First-principles data

With r²SCAN+rVV10, we obtain for Sn2ZrF8 (space group C2/m, #12) (remark: doubtful: it includes the strain energy of another functional's geometry) an enthalpy of formation of -3.14 eV per atom.
Calculations on Hg3CdSeSTe2 (space group Pm, #6) with Stillinger-Weber (force field) yield a compression modulus of 48 GPa.
With HISS, we obtain for the (110) face of Rb2KRhF6 (space group Fm-3m, #225) (d_slab = 12.6 Å) a theoretical band gap of 5.60 eV.
Calculations on a neutral Si vacancy (6-fold site) in Hf2Ni2Si3 (space group P21/m) (28-atom cell, from the pure elements) with r²SCAN yield a formation enthalpy of 3.30 eV.
With HSE06, we obtain for the (110) face of Y4ScSe4 (space group I4/m, #87) (d_slab = 12.3 Å) a work function φ of 2.96 eV.
With GGA-PBEsol, we obtain for a neutral O interstitial in NiGaSn (space group F-43m) (24-atom cell) a DOS within ~0.4 eV of EF of 0.414 states/eV per atom.
Calculations on the (010) face of CsVCl6 (space group C2/m, #12) (d_slab = 17.2 Å) with GGA-PBEsol yield a surface energy σ of 0.04 J m⁻².
Calculations on the (001) face of cotunnite-type manganese(II) fluoride (space group Pnma, #62) (d_slab = 6.9 Å) with r²SCAN+rVV10 (remark: not the ground state) yield an electron affinity (EA) of 3.44 eV.
With vdW-DF-cx, we obtain for the point defect In_{Zn} in LaPdZnGe2 (space group I-4m2, #119) (1 of 5 replaced) a DOS within ~0.4 eV of EF of 0.261 states/eV per atom.
Calculations on the (0001) surface of Cs2CeCl6 (space group P-3m1) (6.0 Å film) with N12-SX yield an electron affinity (EA) of 3.70 eV.
With r²SCAN+D3(BJ), we obtain for Ga2Al2P3Sb (space group P3m1) an enthalpy of formation of -0.46 eV per atom.
With HSE06+D3(BJ), we obtain for the point defect Pt_{Ta} (13-fold site) in Ta2Se (space group P4/nmm, #129) (1 of 16 replaced) a DOS within ~0.4 eV of EF of 0.369 states/eV per atom.
With LDA (VWN), we obtain for ordered Sc0.375Ga0.625N (space group I-4m2, #119) (remark: doubtful: it includes the strain energy of another functional's geometry) a formation energy referenced to the F-43m phases of ScN and GaN of 84.49 meV per atom.
Calculations on Cd substituting for Ag in PtPd9Ag2 (space group P4/mmm) (1 in 4) with GGA-PBEsol yield a DOS within ~0.4 eV of EF of 1.289 states/eV per atom.
Calculations on a two-dimensional (2D) nanosheet of YGaI4 (space group C2/m, #12) (2 ML) with r²SCAN+rVV10 (remark: doubtful: the result may have an error that comes from the set-up or the analysis) yield an average electron effective mass of 0.69 m_e.
With DSH, we obtain for the point defect P_{O} (site 2 of 4) in ScCu4In3O8 (space group P2/m, #10) (1 of 16 replaced) a theoretical largest gap near EF of 0.862 eV, a theoretical energy of the lowest unoccupied state relative to the highest occupied state of 0.862 eV, a net spin magnetic moment per cell of 1 μ_B and a maximum local spin moment of 0.691 μ_B.
With PET-MAD-S 1.6 (machine-learned potential), we obtain for ordered Zr0.5Ti0.5As (space group P63mc, #186) an enthalpy of formation of -1.20 eV per atom.
With r²SCAN+D3(BJ)-ATM, we obtain for the (101) face of Mg3Au2In (space group P4/mmm, #123) (d_slab = 9.4 Å) (remark: doubtful: it includes the strain energy of another functional's geometry) a surface energy σ of 1.12 J m⁻².
Calculations on the (111) face of Y2FeGa6 (space group Fm-3m, #225) (d_slab = 19.8 Å) with r²SCAN (remark: doubtful) yield a surface energy σ of 1.07 J m⁻².
With GGA-PBEsol, we obtain for Ir2BiO6 (space group P-31m) (remark: not the ground state) a compression modulus of 139 GPa.
With r²SCAN, we obtain for the (11-20) surface of Ru3PtAl4 (space group R-3m) (10.5 Å film) a work function φ of 4.76 eV.
Calculations on In substituting for Zn in Sr3CoZnO6 (space group R-3c) (1 in 4) with r²SCAN yield a substitution energy E_sub of -1.30 eV.
Calculations on the (100) face of Fe3PtNi2 (space group Pmma, #51) (d_slab = 5.5 Å) with MACE-MPA-0 (machine-learned potential) yield a surface energy σ of 2.18 J m⁻².
With BLYP, we obtain for HfZr2O (space group C2, #5) (remark: doubtful: it includes the strain energy of another functional's geometry) a formation energy referenced to the P6322 phases of Zr3O and Hf3O of 4.159 meV per atom.